Calculated properties

Q: What does DFT (PBEsol) give for ZnTe [F-43m, cubic] (uniaxially strained by +2% along [111]) (remark: doubtful)?
A: The applied uniaxial stress (σ > 0 for tension) is 1.684 GPa.

Q: What does DFT (PBEsol) give for MgZn2O3 [I4/mmm] (-2.25% uniaxial strain along [001]) (remark: doubtful)?
A: The applied uniaxial stress (σ > 0 for tension) is -4.819 GPa.

Q: What does DFT (r2SCAN) give for AuLi3 [Fm-3m, cubic] (uniaxially strained by -1.5% along [001])?
A: The applied uniaxial stress (σ > 0 for tension) is -0.153 GPa.

Task: estimate the DFT (PBEsol) result for α-MgH2 (uniaxially strained by -0.5% along [110]) (remark: doubtful).
Answer: applied uniaxial stress (σ > 0 for tension) -0.568 GPa

Task: estimate the DFT (PBEsol) result for zinc-blende ZnS [F-43m] (+2% uniaxial strain along [110], other dimensions held) (remark: doubtful).
Answer: applied uniaxial stress (σ > 0 for tension) 2.406 GPa